DFT results

Crystal  Symmetry  System  Method  Result
HfSi2O6  C2/c, no. 15  -  r2SCAN  rms displacement along one axis at 0 K (Hf) 0.028 Å; rms displacement along one axis at 0 K (Si) 0.041 Å; rms displacement along one axis at 0 K (O) 0.056 Å
Gd4Zr3O12  P-1, no. 2  O 1s core level, reference: IrO2, in space group 136  r2SCAN  binding energy from the valence band top 527.58 eV; binding energy shift -2.42 eV; initial state part of the shift -3.87 eV; screening part of the shift 1.45 eV